[DFT-PBE] HfSn3O8 (Pmmm), +1.5% [100]/[001] shear strain: ⟨dNN⟩ = 2.087 Å, min. Hf–1NN distance = 2.087 Å, maximum distance from Hf to its first-shell neighbors = 2.098 Å
[DFT-PBE] Hf3NbFe8 (P3m1), ε = +1.6% along [0001], all other strain components zero: ⟨dNN⟩ = 2.586 Å, min. Hf–1NN distance = 2.858 Å, maximum distance from Hf to its first-shell neighbors = 3.059 Å